DFT results

1. tetragonal ordered Hf0.2Ti0.8N [I4/mmm], +1.5% axial strain in the [110] direction: DFT (r2SCAN) a-axis lattice constant 3.065 Å, cell length c 21.49 Å, density 7.241 g/cc, mean nearest-neighbor separation 2.094 Å, minimum first-shell distance around Ti 2.057 Å, longest Ti bond length in the first coordination shell 2.271 Å
2. Cu2ZnCdGa2S6 [P1], +2.4% biaxial strain in the (001) plane: DFT (PBEsol) (remark: doubtful: two programs disagree under PBEsol) total energy per atom referenced to zero strain 10.48 meV atom⁻¹
3. tetragonal Co3NbRu3Ta [P-4m2]: DFT (PBEsol) atomic volume 13.0 Å³ per atom
4. SnGe2Si2 [Imm2], +4.5% uniaxial strain along [100], other dimensions held: DFT (PBEsol) near-Fermi-level density of states (DOS, window half-width ≈ 0.2 eV) 0.060 states/eV per atom, total energy per atom referenced to zero strain 17.84 meV atom⁻¹, uniaxial stress (tension positive) 5.178 GPa